Simulation summary

compound  symmetry  system  method  remark  result
melt-quenched amorphous InGaZnO4 (quench rate 3 K/ps)  -  Ga atom (bonded to 5 O; 3.55 Å from the defect) at an O vacancy holding one H (charge -1; as H on metal; the missing O was bonded to 2 In, 1 Ga and 1 Zn; nearest metals Zn at 1.7 Å, Ga at 1.7 Å, In at 2.0 Å, In at 2.3 Å and Zn at 3.2 Å)  LAK on r2SCAN geometries  such values missed their lab check; a learned potential made the glass; it may ionize in a larger cell; metals trap two of the electrons, and in HSE06 such forms are almost never as stable as charge +1  quadrupole coupling C_Q of ⁷¹Ga 10.0 MHz
alpha-quartz SiO2  P3221  B on Si's site next to P on Si's site, charge +1, spin 1/2, about C1 symmetry, nucleus: P with 4 O at 1.51 to 1.54 Å, part of the defect, 3.87 Å from the atom with the most spin  r2SCAN on HSE06 geometries  the isotropic part lacks core polarization  isotropic ³¹P hyperfine coupling a -3.42 MHz; axial ³¹P hyperfine coupling b (A∥ = a + 2b) 0.34 MHz